DFT results

r2SCAN+D3(BJ) predicts that InGa3AlAs5 (C2, no. 5) (50% unlike-species pairs, C2 ordering) (remark: doubtful: it includes the strain energy of another functional's geometry) has a configurational energy relative to the ordered Imm2 structure containing 40% unlike pairs of -0.741 meV/atom.